Calculated properties

Calculations on gaseous RuBr(CO)4⁺ (singlet, cation of: bromotetracarbonylruthenium) with ωB97X-D3(BJ) yield a θ_max(C–Ru–C) of 171 °.